First-principles data

formula & system & method & remark & transition level above valence band of bixbyite In2O3 (+4/+2) [eV] \\
\hline
near-interfacial (V_O + 2 H) defect in the a-Al$_2$O$_3$/bixbyite In$_2$O$_3$(001) heterostructure & 0.0 Å away from interface 1, within the bixbyite In$_2$O$_3$ & hybrid DFT (HSE06) & one site in one model; the passivant doesn't stay bonded at the defect; a nearby site is lower; a lower state of another sort isn't counted; its depth differs with its charge; this method missed its lab check & 1.45 \\